Computed values

InAlTe2 in I4/mcm (started as I4/mcm) was studied in r2SCAN, where its onset of strong absorption (10 per μm) equals 1.953 eV, its reflectance at 589 nm equals 39.04 %, its refractive index at 589 nm equals 4.199, its extinction coefficient at 589 nm equals 0.723, its refractive index at 193 nm equals 1.372 and its extinction coefficient at 193 nm equals 2.301.